Simulation summary

compound; system; functional; remark; C_Q(¹⁷O) [MHz]
amorphous InGaZnO4 of low density (5.24 g/cm³); "O atom (bonded to 1 In, 1 Ga and 1 Zn; 3.87 Å from the defect) at an O vacancy holding two H (charge +2; as one H on metal and a hydroxyl; the missing O was bonded to 2 Ga and 1 Zn; nearest metals Ga at 1.9 Å, Ga at 1.9 Å, Zn at 2.6 Å, In at 3.6 Å and Ga at 3.8 Å)"; LAK on r²SCAN geometries; "such values missed their lab check; a learned potential made the glass"; 4.74